Q: What does r²SCAN+rVV10 give for a W atom (bonded to 6 Cl, and to Ir of the surface) of intact adsorbed WCl6 on clean Ir(111) (0.98 nm⁻² coverage) (remark: at best metastable, as a reacted form is lower)?
A: The minimum bond distance r_min(W–Cl) is 2.31 angstrom, the largest bonded W–Cl distance is 2.60 angstrom, the W(adsorbate)-Ir(surface) bond distance is 2.33 angstrom and the z coordinate relative to the highest non-hydrogen atom of the slab without adsorbate is 2.6 angstrom.